Calculated properties

Q: What does r2SCAN give for strontium calcium silicide (SrCaSi) [P-62m, No. 189]?
A: The net magnetic moment is 0.00 μB per atom.

Task: estimate the PBEsol result for cesium scandium chloride (CsScCl3) [P63/mmc, No. 194].
Answer: net magnetic moment 0.00 μB per atom

Q: What does r2SCAN+rVV10 give for intermetallic CaLaRuZn4 [P4/nmm, No. 129]?
A: The net magnetic moment is 0.00 μB per atom.

Q: What does PBEsol give for intermetallic Ce6LuGa [Fm-3m, No. 225]?
A: The net magnetic moment is 0.00 μB per atom.

Q: What does r2SCAN give for actinium protactinium platinum phosphide (AcPa2Pt3P3) [P-6m2, No. 187]?
A: The net magnetic moment is 0.00 μB per atom.

Q: What does r2SCAN+rVV10 give for KSbCl4 [Cmc21, No. 36]?
A: The net magnetic moment is 0.00 μB per atom.

Task: estimate the HSE06 result for NaAcPo2 [R-3m, No. 166].
Answer: net magnetic moment 0.00 μB per atom

Task: estimate the r2SCAN+rVV10 result for RbInBr2 [Amm2].
Answer: net magnetic moment 0.00 μB per atom

Task: estimate the r2SCAN result for CaHgOBr2 [C2/m, No. 12].
Answer: net magnetic moment 0.00 μB per atom

Q: What does r2SCAN give for Pd2AuHg [I4/mmm]?
A: The net magnetic moment is 0.00 μB per atom.

Task: estimate the r2SCAN result for calcium platinum hydride (CaPtH2) [P4/mmm, No. 123].
Answer: net magnetic moment 0.00 μB per atom

Q: What does r2SCAN give for strontium actinium gallium nitride (Sr2AcGa2N3) [I4/mmm, No. 139]?
A: The net magnetic moment is 0.00 μB per atom.